DFT results

a shorted capacitor of polar (Pca21) Hf0.5Zr0.5O2 (111) between Ir(111) electrodes, 6 cation planes thick, ordered alloy, fcc Ir strained to fit the film, abrupt single-domain model, polarization counted from cubic fluorite, polarized from bottom to top, with one O vacancy just under cation plane 2 from the bottom (by its place in the cubic fluorite), on a site that is threefold in the bulk, one per 45 Å², neutral cell by r2SCAN+rVV10 (remark: not checked against measurements; the defect may be spread over several sites) → d(vacancy–nearest Zr) after relaxation 2.35 Å, d(vacancy–nearest O) after relaxation 1.66 Å, d(vacancy–nearest Hf) after relaxation 2.20 Å